First-principles data

According to HSE06 + SOC, holes in monoclinic copper gold selenide CuAuSe₄ in P2₁/m has a maximum power factor divided by relaxation time at 600 K of 18 ×10¹⁰ W/(m K² s) and a maximum power factor divided by relaxation time at 900 K of 35 ×10¹⁰ W/(m K² s).
At the HSE06 + SOC level, holes in hexagonal barium calcium indium oxide BaCa₂In₆O₁₂ in P6̄ shows a maximum power factor divided by relaxation time at room temperature of 16 ×10¹⁰ W/(m K² s) and a maximum power factor divided by relaxation time at 600 K of 20 ×10¹⁰ W/(m K² s).
At the HSE06 + SOC level, electrons in BaCaSn in Pnma shows a maximum power factor divided by relaxation time at room temperature of 7.5 ×10¹⁰ W/(m K² s) and a maximum power factor divided by relaxation time at 600 K of 16 ×10¹⁰ W/(m K² s).
At the r2SCAN + SOC level, holes in monoclinic bismuth sulphide in C2/m (remark: The undoped crystal's own electrons and holes change the coefficient by 10 μV/K or more up to 10¹⁹ per cm³ at 600 K and up to 10²⁰ at 900 K, and the second set's often at heavier doping and lower temperature too. Those values, of which some even have their sign reversed, hang on the gap, and on giving electrons and holes the same relaxation time. r2SCAN usually makes a gap too narrow. HSE06 gives these bands a gap of 0.62 eV) shows a maximum power factor divided by relaxation time at 900 K of 28 ×10¹⁰ W/(m K² s).
At the r2SCAN + SOC level, holes in orthorhombic NbO₂I in Pnma (remark: The undoped crystal's own electrons and holes change the coefficient by 10 μV/K or more up to 10¹⁸ per cm³ at 900 K, and the second set's often at heavier doping and lower temperature too. Those values hang on the gap, and on giving electrons and holes the same relaxation time. r2SCAN usually makes a gap too narrow. HSE06 gives these bands a gap of 1.67 eV) shows a maximum power factor divided by relaxation time at room temperature of 12 ×10¹⁰ W/(m K² s), a maximum power factor divided by relaxation time at 600 K of 28 ×10¹⁰ W/(m K² s) and a maximum power factor divided by relaxation time at 900 K of 43 ×10¹⁰ W/(m K² s).
According to DFT-HSE06, holes in triclinic strontium metagermanate in P1̄ (remark: The holes are so heavy that they may hop rather than move in bands, which the calculation assumes) has a maximum power factor divided by relaxation time at 600 K of 6.5 ×10¹⁰ W/(m K² s) and a maximum power factor divided by relaxation time at 900 K of 6.2 ×10¹⁰ W/(m K² s).
At the HSE06 + SOC level, electrons in monoclinic Sc₂O₂(SeO₃) in P2₁/c shows a maximum power factor divided by relaxation time at 900 K of 14 ×10¹⁰ W/(m K² s).
At the HSE06 + SOC level, electrons in monoclinic barium zinc oxide Ba₂ZnO₃ in C2/c shows a maximum PF/τ at 900 K with a Seebeck coefficient of at least 100 μV/K in magnitude of 26 ×10¹⁰ W/(m K² s).
At the HSE06 + SOC level, electrons in tetragonal beryllium phosphinate in P4₁2₁2 shows a maximum power factor divided by relaxation time at room temperature of 6.2 ×10¹⁰ W/(m K² s), a maximum power factor divided by relaxation time at 600 K of 10 ×10¹⁰ W/(m K² s) and a maximum power factor divided by relaxation time at 900 K of 11 ×10¹⁰ W/(m K² s).
According to HSE06 + SOC, holes in rhombohedral rubidium hexafluorobismuthate in R3̄ (remark: The holes are so heavy that they may hop rather than move in bands, which the calculation assumes) has a maximum power factor divided by relaxation time at room temperature of 11 ×10¹⁰ W/(m K² s), a maximum power factor divided by relaxation time at 600 K of 11 ×10¹⁰ W/(m K² s) and a maximum power factor divided by relaxation time at 900 K of 11 ×10¹⁰ W/(m K² s).
According to HSE06 + SOC, electrons in rhombohedral Sr₆ScAl(BO₃)₆ in R3̄ (remark: The electrons are so heavy that they may hop rather than move in bands, which the calculation assumes) has a maximum power factor divided by relaxation time at room temperature of 3.0 ×10¹⁰ W/(m K² s), a maximum power factor divided by relaxation time at 600 K of 2.2 ×10¹⁰ W/(m K² s) and a maximum power factor divided by relaxation time at 900 K of 2.4 ×10¹⁰ W/(m K² s).
According to HSE06 + SOC, holes in trigonal calcium silver aluminum fluoride CaAgAlF₆ in P3̄1c (remark: The holes are so heavy that they may hop rather than move in bands, which the calculation assumes) has a maximum power factor divided by relaxation time at room temperature of 15 ×10¹⁰ W/(m K² s).